a-SiO2 slab with 4.1 surface OH per nm², tetrakis(dimethylamido)hafnium adsorbed on a full inhibitor layer of methanesulfonic acid (bound by MeSO3H + OH* → CH3SO3* + H2O; 3.4 per nm²), 1.45 nm² periodic slab model by rev-vdW-DF2//r²SCAN+rVV10 (remark: not checked against measurements; one patch of a glass that a learned potential made; the adsorbed precursor has a lower state, perhaps behind a barrier; the slab has a lower form) -> molecular adsorption energy (negative if bound) -0.73 eV